Simulation summary

HSE06 on r²SCAN geometries gives a Ga atom (bonded to 4 O at 1.84 to 1.89 Å) in amorphous InGaZnO4 of low density (5.24 g/cm³) (defect-free, quenched sample 1) (remark: such values missed their lab check; a learned potential made the glass) a quadrupole interaction constant C_Q of the ⁷¹Ga nucleus of 13.0 MHz. ωB97X-D3(BJ) gives gaseous AlH(OMe)⁻ (singlet, anion of: hydrido(methoxo)aluminium) a charge on the Al atom from Hirshfeld population analysis (HPA) of -0.27 e, a Hirshfeld net atomic charge of the lone H substituent at the central Al of -0.28 e and a methoxy group Hirshfeld charge q(OMe) of -0.46 e. r2SCAN meta-GGA predicts that the monoclinic β polymorph of Ga₂O₃ (C2/m) with O-site F doping (site fraction 2.78%, dopant density 1.6×10²¹/cm³) (neutral dopants periodically arranged on Cs sites adjoining 3 Ga (including 1 tetrahedral), undoped lattice constants from r2SCAN, SOC omitted) (remark: not checked against measurements; another form is close in energy, and other methods may prefer it) has a root-mean-square matrix element for electron scattering by dopants, multiplied by the cell volume, at wavevector transfer 0.67 Å⁻¹ and 1.21 eV from the band edge of 45 eV Å³. rev-vdW-DF2//r²SCAN+rVV10 predicts that the reaction O-H* + HfCl4 → O-HfCl3* + HCl (first ligand exchange) on 4H-SiC(0001), with one OH on each top Si atom (0.98 nm² simulation cell) (remark: not checked against measurements; on the hexagonally stacked one of this polytype's two terraces) has an energy of adsorption before reaction, with negative values for bound states of -0.84 eV, a reaction energy ΔE, separated reactants → separated products of -0.84 eV, a reaction energy excluding product desorption (separated reactants to adsorbed products) of -1.19 eV and an E_des of the gaseous product of 0.35 eV. transition-state theory on ωB97M-V//r²SCAN+rVV10 gives the reaction C3H9OSi* + H2O → C3H10OSi + OH* at a full inhibitor layer of (dimethylamino)trimethylsilane (bound by SiMe3(NMe2) + H* → SiC3H9* + C2H7N; 3.0 per nm²) on hydroxylated monoclinic ZrO2(-111), with 4.5 bridging OH per nm² (1.33 nm² cell, gas at 10 Pa) (remark: r2SCAN+rVV10 missed its lab check on layers' densities and losses; a higher saddle may lie on the way) an Arrhenius activation energy of the reaction from the adsorbed state at 250 °C of 0.96 eV, a log10 of the rate constant from the adsorbed state in s⁻¹ at 250 °C of 3.0, a log10(k_−1/s⁻¹) for the reverse step at 250 °C of 11.5 and a log10 γ (γ = reaction probability per collision) at 250 °C of -5.9. HSE06 on r²SCAN geometries predicts that an O atom (bonded to 3 In; 3.03 Å from the defect) at an O vacancy holding one H (charge +1; as H on metal; the missing O was bonded to 3 In; nearest metals In at 1.9 Å, In at 2.0 Å, In at 2.9 Å, In at 3.6 Å and In at 3.7 Å) in amorphous form of In₂O₃ (remark: such values missed their lab check; a learned potential made the glass) has a ¹⁷O C_Q of 5.12 MHz. a mean-field microkinetic model on optB88-vdW//rev-vdW-DF2 (worse than guessing on published processes) predicts that the MoO₂Cl₂/NH₃ thermal ALD process for Mo on Mo(110) (doses: 10 Pa for 2 s then 100 Pa for 10 s, with 5 s purges) (remark: this model missed its lab check; saturation is unsure, as dense layers rebuild the surface; no growth of Mo, with solid MoO2 favoured; that may be false, as this functional puts deposition too far uphill) has a net growth per cycle (GPC) of Mo at 400 °C of 0.00 atoms/nm². DFT (PBEsol) gives the close-packed step with a triangular microfacet (type B) between (111) terraces of NiSi₂ (fluorite structure, unreconstructed, terrace ending in a whole Si-Ni-Si layer, one layer high, from the vicinal (553) surface with terraces 14.3 Å wide, second lowest-energy edge termination in PBEsol at midway chemical potentials, whose least coordinated atom is Ni with 4 neighbours, with 1 fewer Si atom per period than the crystal and its terraces would have, mean over the Si atoms with 6 neighbours within 2.80 Å) a displacement Δz from the ideal bulk site along the outward normal of the vicinal surface of -0.09 angstrom and a mean signed deviation of bond lengths from their bulk values of -1.6 %. PBE0-D3(BJ)//ωB97X-D3(BJ) predicts that the gas-phase bond fission of VOCl₂ yielding VCl₂ + O (remark: not checked against measurements) has a BDE at 0 K of 5.51 eV. transition-state theory on RPBE//r²SCAN+rVV10 predicts that the reaction BH3(g) → BH2* + H* (dissociative adsorption) at the two atoms of one dimer (bare Ge and bare Ge) on clean Si0.75Ge0.25(001)-2×1, strained to the lattice of Si (−1.0%) (2.36 nm² cell) (remark: r2SCAN+rVV10 missed its lab check on barriers; one random arrangement of the alloy) has a log10(k/s⁻¹) from the adsorbed state at 400 °C of 11.9, a log10(k/s⁻¹) from the adsorbed state at 600 °C of 12.2 and a log10(k/s⁻¹) from the adsorbed state at 800 °C of 12.4. binary-encounter-Bethe (BEB) theory on Hartree-Fock orbitals with an ωB97M-V threshold predicts that gaseous SiH2Cl2 (name: dichlorosilane (DCS)) (remark: not checked against measurements) has a total electron-impact ionization cross section Q_ion(12 eV) of 0.0441 Å², a total electron-impact ionization cross section Q_ion(15 eV) of 0.878 Å², a total electron-impact ionization cross section Q_ion(20 eV) of 3.30 Å², a total electron-impact ionization cross section Q_ion(30 eV) of 6.64 Å², a total electron-impact ionization cross section Q_ion(50 eV) of 9.20 Å² and a total electron-impact ionization cross section Q_ion(70 eV) of 9.60 Å². ωB97M-V//ωB97X-D3(BJ) gives the unimolecular decomposition of the free SbClBr cation to Br + SbCl⁺ (remark: not checked against measurements) a reaction energy for dissociation at 0 K of 2.73 eV. B3LYP-D4/C-PCM predicts that the transition state in the aqueous cleavage of the Si-Si bond of SiH2(OH)-SiH2CH3 (a cluster model of carbon-doped silicon) by water (3 further explicit waters, in pure water, direct path with no adduct; at this point: Si-O forms, Si-Si breaks and 4 H transfers) has a Si(central)–Si(leaving) bond length of 3.241 angstrom, a magnitude of the imaginary vibrational frequency of 103 cm⁻¹, an interatomic distance r(Si-O) for the developing bond of 1.698 angstrom and an angle between the forming bond and the leaving-group bond of 176 degrees. r²SCAN+rVV10 on rescaled rev-vdW-DF2 geometries predicts that Rh in place of one Cu atom 3.5 Å below the Al-terminated θ-CuAl2(001) surface (remark: the same calculation in rev-vdW-DF2 missed its lab check on pure metals) has a formation energy of substitutional Rh on the Cu site (referenced to the elemental solids) of -1.77 eV. CCSD(T)//ωB97X-D3(BJ) predicts that gaseous SnH2(CF3) (name: dihydrido(trifluoromethyl)tin) (remark: not checked against measurements) has a vertical ionization potential of 8.96 eV, an IP_ad of 8.05 eV, an EA_v of 1.98 eV, an EA_ad of 2.66 eV and a VDE of the anion of 3.19 eV. rev-vdW-DF2//r²SCAN+rVV10 predicts that the etch step (*O)2Si(OH)2 + H2O(g) → (*O)Si(OH)3 + *OH (H2O breaking the Si-O back bond; once the site has reacted with 1 H2O) on α-cristobalite SiO2(101) with 4.9 single silanols per nm² (1.63 nm² cell) (remark: not checked against measurements) has an energy change on adsorption of the intact reactant (negative if bound) of -0.71 eV, an energy change on forming the product from the separated reactants of -0.16 eV and a reaction energy E_rxn of product formation at the best site located, referenced to infinitely separated reactants of -0.31 eV.